Calculated properties

crystal & space group & case & functional & result \\
\hline
NbN & Fm-3m & - & r2SCAN & N(E) within ~0.2 eV of E$_{F}$ 0.460 states/eV per atom; ⟨v$_{F}$⟩ 8.560 10⁵ m/s \\
TiCoPtAl & P4mm & on the lattice of TiCoNiAl & PBEsol & N(E) within ~0.2 eV of E$_{F}$ 1.029 states/eV per atom; ⟨v$_{F}$⟩ 2.816 10⁵ m/s \\
La$_{2}$NiSiO$_{6}$ & P4/mmm & - & PBEsol & N(E) within ~0.2 eV of E$_{F}$ 0.162 states/eV per atom; spin polarization near E$_{F}$ -55.07 % \\
Ti$_{2}$SiGe & Pmmm & +1.6% strain along the [100] axis, no transverse cell relaxation & LDA & N(E) within ~0.2 eV of E$_{F}$ 0.591 states/eV per atom \\